DFT results

Compound  Symmetry  System  Method  Remark  Result
diamond cubic silicon  Fd-3m, cubic  substitutional Sb atom next to a vacancy (SbSi–VSi), charge -2, spin 1/2, about D3d symmetry, nucleus: Si with 4 Si at 2.36 to 2.39 Å, 2.39 Å from the atom with the most spin, mean of 6 alike  r²SCAN on HSE06 geometries  probably depends on the cell's size; sensitive to the k-mesh; rough, as it's sensitive to the k-mesh; the isotropic part lacks core polarization  ²⁹Si a_iso -11.0 MHz; ²⁹Si anisotropic hyperfine parameter b (with A∥ = a + 2b) -2.41 MHz
amorphous SiO2 surface with 4.1 OH groups per nm²  -  band of the bend of SiH bonded to two Cl and O (the lower in wavenumber of 2 such; one mode per cell) at the reacting site before the step O-SiHCl2* + H2O → O-SiHCl(OH)* + HCl (earlier: SiHCl3 binds at O-H and loses Cl as HCl), 1.5 nm² supercell  PBEsol  such values missed their lab check in r2SCAN+rVV10; one small patch, and a learned potential made the glass  harmonic wavenumber 762 cm-1
a-InGaZnO4 cooled at a rate of 3 × 10¹² K/s  -  Ga atom (with a share of the trapped electrons; neighbours O at 1.86, 1.91 and 1.93 Å; nearest metal Zn at 2.54 Å; 1.45 Å from the defect) at an O vacancy (charge 0; the missing O was bonded to 1 In, 1 Ga and 2 Zn; nearest metals Ga at 1.5 Å, Zn at 1.5 Å, In at 2.2 Å, Zn at 2.5 Å and Zn at 3.6 Å)  r2SCAN  such values missed their lab check; a learned potential made the glass; the sign means little, as η is near 1  gallium-71 quadrupolar coupling C_Q -20.8 MHz; EFG asymmetry parameter η 0.95
the reaction Si2H6* → 2 SiH3* on Mo(110) precovered with 10.7 F per nm²  -  1.12 nm² cell  r²SCAN+rVV10//rev-vdW-DF2  the same calculation in rev-vdW-DF2 missed its lab check on clean surfaces' barriers; the layer rearranges into a higher form than its reference, and a lower one may exist; an adsorbed state may be short-lived; the layer has a lower arrangement that the search missed; only an estimate, as no saddle converged; further bonds break past the saddle  activation energy of the reverse reaction from the separately adsorbed products 3.34 eV
monoclinic hafnia  P21/c, monoclinic  N-on-O substitution next to a N-on-O substitution (NO–NO), charge +4, at a 3-fold site of O, C1 symmetry, atom: the other of the defect's two N, with 1 N and 2 Hf as neighbours  r2SCAN  -  single-atom spring constant k_max along the stiffest direction with all other atoms clamped 128.7 eV/Å²; on-site force constant along the intermediate principal axis (all other atoms fixed) 7.55 eV/Å²; minimum principal value of the onsite force-constant tensor Φii (all other atoms clamped) 5.13 eV/Å²
CHC/Ru(10-15)  -  1.35 nm² surface supercell  rev-vdW-DF2  -  average formation energy per adsorbed species at 8.9 per square nanometre, relative to CH4 and H2 in the gas phase 2.14 eV
Al(CH3)Cl adsorbed on the Al/Ni-terminated NiAl(110) surface  -  -  rev-vdW-DF2  this method missed its lab check  formation energy taking Al(s), CH4(g), HCl(g) and H2(g) as the reference states -1.75 eV
bare, flat fcc Ir(331) surface  -  primitive surface mesh  LAK + Boltzmann transport  the same calculation in r2SCAN missed its lab check  1 - p (0 for a specular surface) 0.808; thickness-normalized surface resistivity contribution, Δρ·t per surface, thick film, current-direction average 5.51 μΩ cm nm; resistivity size-effect coefficient per surface, Δρ × t, thick-film limit, transport along [1-10] 3.29 μΩ cm nm; resistivity size-effect coefficient per surface, Δρ × t, thick-film limit, transport along [11-6] 7.74 μΩ cm nm; 1 - p, unrelaxed (0 for a specular surface) 0.744; (ρ_film − ρ0)·t/2 for a thick film with two identical, totally diffuse surfaces 6.82 μΩ cm nm
VOCl3 on hydroxylated α-Al2O3(0001) with 15.3 bridging OH per nm²  -  molecular adsorbate, areal density 0.73 nm⁻²  r²SCAN+rVV10  -  shortest H···O hydrogen-bond distance (surface O-H donor) 2.09 angstrom; largest V-Cl bond length change upon adsorption 0.012 angstrom; largest V-O bond length change upon adsorption 0.006 angstrom